Calculated properties

Compound & System & Functional & Work function [eV] \\
\hline
half-Heusler MgCuSb & (110) surface & r2SCAN & 3.93 \\